First-principles data

We ran r²SCAN on HSE06 geometries on a zirconium dopant on a lanthanum site in hexagonal La<sub>2</sub>O<sub>3</sub> (charge 0, spin 1/2, about Cs symmetry, nucleus: La with 7 O at 2.32 to 2.79 Å, 3.72 Å from the atom with the most spin) (remark: this charge is never the stable one) and found that its ∫(ρ↑ − ρ↓) dV over the atom's Voronoi cell is 0.010 electrons. We ran harmonic transition-state theory on rev-vdW-DF2 on the reaction Ti(CH3CH(CH3)O)4* + H* → Ti(CH3CH(CH3)O)3* + CH3CH(CH3)OH* on Si-terminated C54-TiSi2(111) precovered with 13.2 H per nm² (1.82 nm² cell) (remark: this method missed its lab check on clean surfaces' barriers; the surface itself rearranges; the layer rearranges into a lower form than its reference; the layer has a lower arrangement that the search missed; the layer rearranges into a higher form than its reference, and a lower one may exist; the search may have missed a lower arrangement of the layer; may include a further rebuilding of the surface; the barrier may be too low, as DFT didn't follow the whole path; may be too fast, as any rise to the separated fragments isn't counted) and found that its base-10 logarithm of the per-site forward rate constant in s⁻¹ at 200 °C and unit coverages is -4.4, its base-10 logarithm of the per-site forward rate constant in s⁻¹ at 300 °C and unit coverages is -1.3 and its base-10 logarithm of the per-site forward rate constant in s⁻¹ at 400 °C and unit coverages is 0.9. When the reaction Ga-O + NH3 → Ga-NH2 + H-O of one molecule with one Ga-O bond in Ga<sub>2</sub>O<sub>3</sub> with an amorphous structure (for cleavage of one 1.78 Å bond selected for a low transition-state energy, where the attacked Ga has 4 O neighbors and the departing O has 2 Ga neighbors, with an Ga–O–Ga angle of 140°) is calculated with PBE0-D3(BJ) on r²SCAN+rVV10 geometries (remark: a learned potential made the glass; the attacked bond doesn't fully break), the theoretical E<sub>g</sub>(Γ) at the transition state is 4.42 eV and the theoretical HOMO–LUMO gap of the product cell at Γ is 4.48 eV. We ran PBEsol ΔSCF on r²SCAN+rVV10 geometries on a surface Zr atom (bonded to 5 O, and to O of the adsorbate; 1.0 Å below the adsorbate-free surface's top heavy atom) beside intact adsorbed acetone on clean m-ZrO<sub>2</sub>(-111) (θ = 0.75 nm⁻²) (remark: its lab check passed, but had no case like this; a bond of the surface opens; less sure for a transition metal in a compound) and found that its Zr 3d5/2 binding energy shift relative to the substrate peak is -0.27 eV. When interstitial chromium in indium phosphide (InP) (optimal growth conditions for doping, Cr at -0.47 eV on a chemical-potential scale where the pure element is 0) is calculated with r²SCAN+rVV10 with HSE06 band edges (remark: a lower state may be missing; not checked against measurements), the E<sub>form</sub> at the VBM (q = +2) is 0.71 eV, the E<sub>form</sub> at the VBM (q = +1) is 0.89 eV and the E<sub>form</sub> (E<sub>F</sub> at midgap) is 1.60 eV. We ran rev-vdW-DF2 on the reaction Hf(MeCp)(NH2)* → Hf(NH2)* + (MeCp)* on Hf/N-terminated HfN(100) (remark: this method missed its lab check) and found that its activation barrier relative to the adsorbed reactant is 1.95 eV. When an O atom (neighbours In at 2.12 Å (which has 5 O), In at 2.13 Å (5 O), Ga at 2.20 Å (5 O), In at 2.38 Å (6 O); 2.22 Å from the defect) at an O vacancy (charge +2; the missing O was bonded to 4 In; nearest metals In at 2.2 Å, In at 2.3 Å, In at 2.3 Å, In at 2.5 Å and In at 3.6 Å) in a-InGaO (In:Ga = 2:1) is calculated with HSE06 on r²SCAN geometries (remark: such values missed their lab check; a learned potential made the glass), the electric quadrupole coupling constant C_Q of the O-17 nucleus is -3.07 MHz and the η (EFG) is 0.48. We ran PBEsol on rescaled r²SCAN geometries on intermetallic Al<sub>2</sub>Sc (Fd-3m, no. 227) (remark: not checked against measurements) and found that its area-normalized bulk ballistic conductance G<sub>bal</sub>/A along [01-1] at 300 K is 0.545 ×10¹⁵ S/m². When one Ar atom in AlN with an amorphous structure (at one cell's bottleneck, in a ring of 6 Al and 6 N atoms, centred 1.68 Å from the nearest atom of the undisturbed glass, closest contact Ar to N 2.36 Å) is calculated with r²SCAN+rVV10 (remark: not checked against measurements; a learned potential made the glass; bonds of the glass change; a lower path may be missing), the energy barrier for permeation from the gas phase to the highest saddle point on the most favourable path through the glass is 7.47 eV, the migration barrier from the lowest-energy site to the highest saddle point on the most favorable path through the glass is 4.12 eV and the ZPE correction to the permeation barrier is 0.04 eV. We ran r²SCAN+rVV10 on the removal of one surface atom as GeCl(g) on Ge(100)-(2×1), with one Cl on each dimer atom, after adsorbing 12.5 O per nm² (1.28 nm² cell) (remark: not checked against measurements; a rebuilt layer, which a real surface needn't reach; an upper bound) and found that its lowest removal energy found among the sites, with any ligands supplied by the surface is 4.09 eV. We ran B3LYP-D4/C-PCM on the third transition state in the aqueous cleavage of the Si-Si bond of SiH(OSiH3)(SiH3)-SiH3 (a cluster model of silicon's native oxide) by F⁻ with NH4⁺ (3 further explicit waters, etchant at 1 mol/L, its parts already together, associative path; at this point: 2 H transfers) and found that its r(Si–Si_leaving) is 4.012 Å and its magnitude of the imaginary wavenumber is 1234 cm-1. We ran r²SCAN+rVV10 on one NH3 molecule in GeO<sub>2</sub> with an amorphous structure (at rest in the lowest-energy site of one cell, centered 2.54 Å from the nearest atom of the pristine glass, shortest contact H–O 1.79 Å) (remark: a learned potential made the glass) and found that its harmonic vibrational frequency of the guest's highest mode with the glass atoms frozen is 3520 cm-1, its 2nd largest harmonic wavenumber of the guest species with the host immobilized is 3450 cm-1, its harmonic wavenumber ν̃ of the 3rd highest guest mode in a rigid glass matrix is 3290 cm-1, its 4th highest harmonic frequency of the guest (host atoms fixed) is 1640 cm-1, its 5th highest harmonic frequency of the guest (host atoms fixed) is 1610 cm-1 and its 6th highest harmonic frequency of the guest (host atoms fixed) is 1310 cm-1.